At the rev-vdW-DF2//r²SCAN+rVV10 level, the reaction SiH3(NSi2H6) → SiH2(NSi2H6)* + H* at a full inhibitor layer of aniline (bound by aniline → C6H6N* + ½ H2; 4.5 per nm²) on clean TiN(100) surface (slab cell with a surface area of 1.78 nm²) (remark: not checked against measurements; its electronic state is in doubt) shows an activation barrier (from the adsorbed state) of 1.89 eV. At the transition-state theory on HSE06-D3(BJ)//r²SCAN+rVV10 level, the reaction C5H7O2* + H2O → Hacac + OH* at a full inhibitor layer of acetylacetone (enol) (bound by Hacac + OH* → C5H7O2* + H2O; 3.3 per nm²) on amorphous HfO2 with 6.7×10¹⁴ OH/cm² (surface cell area 1.19 nm², p = 10 Pa) (remark: r2SCAN+rVV10 missed its lab check on layers' densities and losses; a lower path may exist; one patch of a glass that a learned potential made; the saddle may be that of another motion) shows a Arrhenius activation energy of the reaction from the adsorbed state (250 °C) of 2.00 eV, a log10 of the rate constant of the reaction from the adsorbed state in s⁻¹ (250 °C) of -6.7, a log10 of the reverse rate constant in s⁻¹ (250 °C) of 12.0 and a log10 of the reaction probability per collision (250 °C) of -16.2. At the transition-state theory on rev-vdW-DF2//r²SCAN+rVV10 level, the reaction Ru(tmm)(CO)3 → Ru(tmm)(CO)2* + CO* (Ru(tmm)(CO)3 = tricarbonyl(trimethylenemethane)ruthenium) at a full inhibitor layer of benzenethiol (bound by PhSH → C6H5S* + ½ H2; 1.9 per nm²), less one molecule per cell, on bare (0001) face of ruthenium (surface cell area 1.57 nm², p = 10 Pa) (remark: not checked against measurements; an unconfirmed saddle; the inhibitors move aside, over an unknown barrier; the product can fall back, so it assumes a further step that takes 1 s; with estimated vibrations) shows a log10 of the net rate per site in s⁻¹, ignoring competing reactions (150 °C) of 2.6, a log10 of the net rate per site in s⁻¹, ignoring competing reactions (250 °C) of 2.1 and a log10 of the net rate per site in s⁻¹, ignoring competing reactions (350 °C) of 1.8. At the transition-state theory on rev-vdW-DF2//r²SCAN+rVV10 level, HfCl4 adsorbed on a full inhibitor layer of phenol (bound by phenol + OH* → C6H5O* + H2O; 4.1 per nm²), less one molecule per cell, on amorphous SiO2 with 4.1 OH per nm² (1.45 nm² cell) (remark: not checked against measurements; one patch of a glass that a learned potential made; the slab has a lower form; with estimated vibrations) shows a Arrhenius activation energy of molecular desorption (250 °C) of 0.41 eV, a log10 of the rate constant of molecular desorption in s⁻¹ (150 °C) of 11.5 and a log10 of the rate constant of molecular desorption in s⁻¹ (250 °C) of 12.5.